Calculated properties

unsupported 6-cation-layer ZrO2 (101) slab cleaved from the tetragonal P42/nmc phase, indexed on a 3.6 × 3.6 × 5.2 Å cell, bare, doped with 2 Gd for Zr and 1 O vacancy per 45 Å² cell, dopants in the outermost cation layer
functional: r2SCAN+rVV10
remark: not checked against measurements
E_sol (from bixbyite Gd2O3, releasing m-ZrO2): -0.738 eV per Gd
doping-induced change in the vacuum level difference (dopant-side surface minus opposite surface): -0.13 eV

polar o-phase (Pca21) Hf0.5Zr0.5O2 (001) film with 6 layers of metal ions and vacuum on both sides, polar axis c, Hf and Zr in alternate planes, 1×2 cell, with 2 × (OH⁻ added on the positive face and H⁺ added on the negative face), doped with 2 Gd for Hf and 1 O vacancy per 53 Å² cell, dopants in the outermost cation layer at the polarization's negative face
functional: LDA on r2SCAN+rVV10 geometries
remark: not checked against measurements
E_sol (from bixbyite Gd2O3, releasing m-HfO2): -0.524 eV per Gd

free-standing HfO2 slab (parent phase: monoclinic P21/c, orientation: (001), cation layers: 6), 2×1 cell, bare, doped with 2 Gd for Hf and 1 O vacancy per 53 Å² cell, dopants in the middle layers
functional: r2SCAN on r2SCAN+rVV10 geometries
remark: not checked against measurements; the doped film is only metastable
E_sol (from bixbyite Gd2O3, releasing m-HfO2): 0.833 eV per Gd
absolute change in vacuum-level offset upon doping: 0.52 eV